Simulation summary

Calculations on Bi₂SbSe₃ (#156) (same cell size and shape as Bi₂SbTe₃) with PBE+D3(BJ) yield a nearest-neighbor distance averaged over all atoms of 2.956 Å and an avg. 1NN shell distance (Se site) of 3.057 Å.
Calculations on a freestanding sheet of ordered ZrS₀.₂₅Se₁.₇₅ (biaxially strained in plane by -1.5%) with WC yield a CBM depth below vacuum of 5.3 eV.
With PBEsol, we obtain for KScTi₂O₆ (#38) (same cell size and shape as KScSn₂O₆) a nearest-neighbor distance averaged over all atoms of 1.958 Å and a Ti-site bond length averaged over the 6 nearest neighbours of 2.065 Å.
With SCAN, we obtain for PtNiAl₂ (#4) (remark: doubtful) a density of states within about 0.2 eV of the Fermi energy of 0.191 states/eV per atom.
With rSCAN, we obtain for TaWCrC (P-3m1) (P-3m1 order with 0% unlike pairs) a density of states within about 0.4 eV of the Fermi energy of 0.718 states/eV per atom.
With r2SCAN, we obtain for YLuSi₂O₇ (#5) (uniaxial [001] strain of +1.6%) a largest Y–ligand distance in the first coordination shell of 2.346 Å and an average Poisson strain of -0.538 %.
With PBEsol, we obtain for full-Heusler TiNi₂In (biaxial ε∥ = -0.75%, (001) plane) a density of states within about 0.2 eV of the Fermi energy of 0.861 states/eV per atom, an average Fermi velocity of 2.800 10⁵ m/s, a ΔE vs. the undeformed cell of 0.633 meV per atom and a mean in-plane normal stress in the tension-positive convention of -1.016 GPa.
With r2SCAN, we obtain for delafossite CuTaN2 (R-3m) (-3% uniaxial strain along [1-100], other dimensions held) a nearest-neighbor distance averaged over all atoms of 1.896 Å, a shortest bond length from Cu to its first coordination sphere of 1.838 Å and a largest Cu–ligand distance in the first coordination shell of 1.838 Å.